r2SCAN+rVV10 with HSE06 band edges run on Ag2SiS3(001) [P2_1/c] contacted by V(100) [Im-3m] (remark: this method failed a lab check: a barrier's change between two metals on one substrate) finished: electron Schottky barrier = 1.01 eV, hole Schottky barrier = 1.50 eV
r2SCAN+rVV10 run on YScO3(100) [Pnma]/Ir(100) [Fm-3m] interface (remark: this method missed its lab check) finished: total (electronic + ionic) out-of-plane dielectric constant of the film = 20.2
r2SCAN with hybrid band edges run on amorphous Hf0.8Zn0.2O1.8 on GaN (remark: a learned potential made the glass; this method failed a lab check: barrier for electrons) finished: electron barrier height = 1.799 eV
HSE06 + spin-orbit coupling run on InAs1−xPx (x = 0.625)/In0.6875Ga0.3125As0.3125P0.6875 heterostructure grown on InP(001) finished: conduction band lineup (In0.6875Ga0.3125As0.3125P0.6875 measured from InAs0.375P0.625) = 0.102 eV, valence band lineup (InAs0.375P0.625 measured from In0.6875Ga0.3125As0.3125P0.6875) = 0.029 eV, calculated band gap of InAs0.375P0.625 = 0.956 eV, calculated band gap of In0.6875Ga0.3125As0.3125P0.6875 = 1.086 eV
r2SCAN with HSE06 band edges run on NbS on AlN(0001) (remark: this method failed its lab check) finished: electron Schottky barrier = 0.68 eV, hole Schottky barrier = 4.93 eV
HSE run on F-43m GaAs(110) on P-4m2 InGaAs2(112) [zincblende (110)], fit 2 (remark: not checked against measurements) finished: valence band lineup (GaAs measured from InGaAs2) = -0.13 eV, conduction band lineup (GaAs measured from InGaAs2) = 0.62 eV
r2SCAN+rVV10 run on BaNb4O6(001) [P4/mmm]/NbIr3(100) [Pm-3m] interface finished: work of separation W_sep = 2.18 J/m2, shortest interatomic distance across the interface = 2.15 Å, V_CPD = -1.50 eV
r2SCAN+rVV10 run on ZnTe(110) [F-43m]/SrMg2N2(10-11) [P-3m1] interface finished: work of separation W_sep = 0.48 J/m2, shortest interatomic distance across the interface = 1.94 Å, potential step due to the interface dipole = 1.68 eV
r2SCAN+rVV10 run on MoC(10-11) [P-6m2]/BaMg2Sb2(10-11) [P-3m1] interface finished: shortest interatomic distance across the interface = 2.35 Å, potential step due to the interface dipole = 1.01 eV
r²SCAN run on NbTc on an amorphous HfO2 substrate (remark: a learned potential made the glass; this method failed a lab check: effective work function on HfO₂) finished: EWF = 3.807 eV
r²SCAN run on interfacial Pt impurity on an titanium lattice site, TiN(111) on 4H-SiC(0001), areal density 3.05 × 10¹⁴ cm⁻² (remark: the cell has a built-in field; a lone dopant may differ; an idealized interface; this method failed its lab check on Si and Ge) finished: electron injection barrier at the contact = 1.25 eV, barrier height for hole injection from the contact = 1.35 eV
r²SCAN run on RhZn on an amorphous ZrO2 substrate (remark: a learned potential made the glass; this method failed a lab check: effective work function on HfO₂) finished: EWF = 4.138 eV
r²SCAN run on Al on the shared Ge/Si sublattice at the interface of C49-TiSi2(010) with Si0.5Ge0.5(001), areal density 0.81 × 10¹⁴ cm⁻² (remark: a nearly equal site gives another shift; the Fermi level reaches a band edge; an idealized interface; this method failed its lab check) finished: electron Schottky barrier height shift, doped minus undoped = 0.12 eV
r2SCAN+rVV10 run on Ni3P(110) [I-4]/Bi2Te2Se(0001) [R-3m] interface (remark: this method failed a lab check: work of separation) finished: work of separation W_sep = 0.83 J/m2
r2SCAN+rVV10 run on Im-3m Ta(110) on Pm-3m ScRh3(100) finished: work of separation W_sep = 6.33 J/m2, shortest interatomic distance across the interface = 2.52 Å, V_CPD = -0.02 eV
r2SCAN+rVV10 run on V(110) on ZrO2(111) (baddeleyite structure) (remark: this method failed a lab check: a work of adhesion's change between two substrates) finished: work of separation W_sep = 2.49 J/m2, metal–substrate work of adhesion W_a (not exceeding 2σ_metal) = 2.49 J/m2, equilibrium contact angle = 99 degrees
r²SCAN run on YIr2 on CdS(0001) finished: interface energy per unit area = -0.34 J/m2
HSE06 + spin-orbit coupling run on AlSb/AlxGa1−xSb (x = 0.375) heterostructure grown on GaSb(110) finished: conduction band lineup (Al0.375Ga0.625Sb measured from AlSb) = -0.119 eV, valence band lineup (AlSb measured from Al0.375Ga0.625Sb) = -0.266 eV, calculated band gap of AlSb = 1.433 eV, calculated band gap of Al0.375Ga0.625Sb = 1.047 eV
r2SCAN+rVV10 with HSE06 band edges run on CaAl4O7(100) [C2/c] contacted by RuO2(101) [P4_2/mnm] (remark: this method failed a lab check: a barrier's change between two metals on one substrate) finished: electron Schottky barrier = 3.55 eV, hole Schottky barrier = 2.33 eV
r2SCAN+rVV10 run on C2/c Cu6Sn5(001) on I4/mcm Cr5B3(101) finished: work of separation W_sep = 3.22 J/m2, shortest interatomic distance across the interface = 2.09 Å, V_CPD = -0.05 eV
r2SCAN+rVV10 with HSE06 band edges run on GeO2(100) [P4_2/mnm] contacted by CuTe(001) [Pmmn] (remark: this method failed a lab check: a barrier's change between two metals on one substrate) finished: electron Schottky barrier = 0.00 eV, hole Schottky barrier = 3.75 eV
r2SCAN with HSE06 band edges run on Pb on diamond(001) (remark: this method failed its lab check) finished: electron Schottky barrier = 4.35 eV, hole Schottky barrier = 0.94 eV [experiment: Pb on C (diamond): Schottky barrier for holes = 0.8 eV ((001) face, hydrogen-terminated surface, I-V)]
r2SCAN+rVV10 run on ScN(100) [Fm-3m]/SiC(110) [F-43m] interface finished: ideal work of separation = 1.15 J/m2, shortest interatomic distance across the interface = 1.92 Å, interface dipole barrier = -1.95 eV
a dielectric-dependent hybrid + spin-orbit coupling run on SrxCa1−xSnO3 (x = 0.5)/BaxPb1−xHfO3 (x = 0.5) heterostructure grown on PrScO3(001) (remark: this method failed a lab check: barrier for electrons) finished: conduction band lineup (Ba0.5Pb0.5HfO3 measured from Sr0.5Ca0.5SnO3) = 0.663 eV